Computed values

Compound; Space group; Method; Result
3R-Gd2CBr2; -; r²SCAN+rVV10; heat of formation -1.46 eV/atom
orthorhombic vanadium dioxide fluoride; Pmn21, No. 31; r²SCAN+U+rVV10; net magnetization 0.00 μ_B/atom
cubic LiPd2Pb; Fm-3m, No. 225; DFT-r2SCAN; calculated bandgap 0.00 eV
tetragonal gallium antimonate; I41md, No. 109; HSEsol; heat of formation -1.75 eV/atom